| Crystal | Space group | System | Method | Heat of formation [eV per atom] | measured |
|---|---|---|---|---|---|
| cubic O7 Pb2 Y2 | Fd-3m, cubic | - | r²SCAN | -2.3 | - |
| rhombohedral O14 Sn1 Ti3 Y4 | R-3m, rhombohedral | - | r²SCAN | -3.4 | - |
| tetragonal Mn1 Ni12 Sb3 | P4/mmm, tetragonal | - | PBEsol | -0.1 | - |
| rock-salt ZrN | Fm-3m | - | PBEsol | -1.9 | formation enthalpy -365.5 kJ/mol (298 K) |
| Ba2CaP2 | P21/c | - | r²SCAN+rVV10 | -1.3 | - |
| rhombohedral C2 S1 Sc4 | R-3m, rhombohedral | - | r²SCAN | -1.1 | - |
| tetragonal ordered Ta0.75Nb0.25 | P4/mmm, tetragonal | - | r²SCAN+rVV10 | 0.0 | - |
| tetragonal Bi2 Ca1 La2 | P4/mbm, tetragonal | - | r²SCAN | -1.1 | - |
| tetragonal As2 U1 Zn1 | P4/nmm, tetragonal | - | r²SCAN | -0.6 | - |
| orthorhombic Ac1 Ni5 Si3 | Cmcm, orthorhombic | - | r²SCAN | -0.7 | - |
| orthorhombic O4 Sc4 Se3 | Amm2, orthorhombic | - | r²SCAN | -2.9 | - |
| hexagonal Be1 Na1 Sb1 | P63/mmc, hexagonal | - | r²SCAN | -0.3 | - |
| orthorhombic Ca2 Ga2 S3 Se2 | Pbca, orthorhombic | - | r²SCAN | -1.4 | - |
| triclinic ordered TiGe0.125Si0.875 | P-1, triclinic | - | r²SCAN | -0.8 | - |
| orthorhombic Ni2 Rh1 | Cmcm, orthorhombic | - | r²SCAN | 0.0 | - |
| rhombohedral Ga1 La2 Ni16 | R3m, rhombohedral | - | r²SCAN | -0.2 | - |
| trigonal C2 Ti3 | P-3m1, trigonal | without spin polarization | r²SCAN | -0.8 | - |
| monoclinic Mg2 S3 Zn1 | Cc, monoclinic | - | r²SCAN+rVV10 | -1.4 | - |
| monoclinic Co1 Ge4 Mn4 Ni3 | Pm, monoclinic | - | r²SCAN | -0.3 | - |
| tetragonal ordered Mg0.5Hg0.5Se | I-42d, tetragonal | - | r²SCAN | -0.8 | - |
| alpha-Ga4GeO8 | C2/m | - | r²SCAN | -2.0 | - |
| monoclinic Ga2 O7 Si2 | C2/c, monoclinic | - | r²SCAN | -2.6 | - |
| hexagonal B4 Ca1 Ta1 | P6/mmm, hexagonal | - | r²SCAN | -0.6 | - |
| monoclinic Au2 Ca3 La1 | P21/m, monoclinic | - | r²SCAN | -0.6 | - |